Computed values

* MnCrOF2 (P2/m): r2SCAN+U formation energy from the elements -2.46 eV atom⁻¹
* Y2Mg4C3Se (P-3m1): r2SCAN meta-GGA ρ_calc 4.04 g/cm3, decomposition energy (negative if stable) 88 meV per atom, cohesive energy Ec 4.53 eV atom⁻¹
* ZnGa2O2 (P2_1/m): r2SCAN+rVV10 net magnetic moment μ 0.00 μB per atom
* SrZnSb3 (Pbcm): r2SCAN meta-GGA ρ_calc 6.05 g/cm3, decomposition energy (negative if stable) 154 meV per atom, cohesive energy Ec 2.58 eV atom⁻¹, total density of states (TDOS) at EF 0.50 per eV per atom
* CuGa3O6 (Ia-3): r2SCAN meta-GGA formation energy from the elements -1.67 eV atom⁻¹
* Ca2MnAl3 (R-3m): r2SCAN meta-GGA formation energy from the elements -0.32 eV atom⁻¹
* Co2Ga (I4/mmm): r2SCAN meta-GGA calculated energy gap 0.00 eV
* Li5BO4 (Pmmn), temperature: 300: self-consistent phonons (a learned potential corrected by r2SCAN, on DFT's structure as the potential relaxed it when warm) minimum static SCPH frequency in the supercell at 300 K with a machine-learned potential corrected to r2SCAN 117 1/cm, SCPH static frequency of the lowest cell-doubling phonon at 300 K with an r2SCAN-corrected MLIP 117 1/cm, static ω(Γ) of the lowest optical branch at T = 300 K (SCPH, ML potential corrected to r2SCAN) 166 1/cm, σ^A (300 K, SCPH, r²SCAN-corrected MLIP, incl. zero-point motion) 0.26, equilibrium volume at 300 K (SCPH, r2SCAN-corrected MLIP) 8.12 Å^3/atom, SCPH phonon free energy at 300 K using a machine-learned potential corrected to r2SCAN 81.9 meV per atom
* Ba3Fe4Zn2As4P2 (I-4m2): r2SCAN meta-GGA V/N 21.3 Å^3/atom
* Sc3MoO6 (R-3): r2SCAN+U, by a search for non-collinear orders total magnetization from a noncollinear calculation 0.00 μB per formula unit
* TiAu4 (Pnma): r2SCAN meta-GGA ρ_calc 16.34 g/cm3, total density of states (TDOS) at EF 0.409 per eV per atom
* Bi3GaTe6 (P2_1/c): r2SCAN+rVV10 ρ_calc 6.98 g/cm3, decomposition energy (negative if stable) 8 meV per atom, cohesive energy Ec 2.86 eV atom⁻¹
* Sn2SbO6 (P4_2/mnm): r2SCAN+rVV10 net magnetic moment μ 0.00 μB per atom
* Li3Ti3SbTe4 (R3m): r2SCAN meta-GGA net magnetic moment μ 0.00 μB per atom
* BiB2Se6 (P-1): r2SCAN+rVV10 V/N 26.5 Å^3/atom
* Na2MgMn2P2F2 (P-3m1): r2SCAN meta-GGA formation energy from the elements -1.53 eV atom⁻¹
* Cu2PtSi (Cmcm): r2SCAN meta-GGA ρ_calc 11.19 g/cm3, decomposition energy (negative if stable) 79 meV per atom, cohesive energy Ec 4.80 eV atom⁻¹, total density of states (TDOS) at EF 0.16 per eV per atom
* RuSnSi2As5 (Pbca): r2SCAN+rVV10 ρ_calc 5.79 g/cm3, decomposition energy (negative if stable) 142 meV per atom, cohesive energy Ec 3.99 eV atom⁻¹, total density of states (TDOS) at EF 0.25 per eV per atom
* Pb3SnTe4 (P4/mmm): r2SCAN+rVV10 (remark: without spin-orbit coupling) calculated energy gap 0.51 eV
* SbAsSe4 (C2): r2SCAN+rVV10 V/N 27.0 Å^3/atom
* Zn2InSbN4 (I-4): r2SCAN meta-GGA formation energy from the elements -0.02 eV atom⁻¹
* FePdPt (I4mm): r2SCAN meta-GGA calculated energy gap 0.00 eV
* MnPd4Te (I4/mmm): r2SCAN meta-GGA maximum magnetic moment on an individual atom 4.20 Bohr magnetons, magnetization 0.00 T, modulus of the electron spin polarization P(EF) 0.00 %, energy gain of the FM state over the most stable alternative spin configuration -4 meV per magnetic atom
* Ag2FeO4 (Fddd): r2SCAN meta-GGA net magnetic moment μ 0.00 μB per atom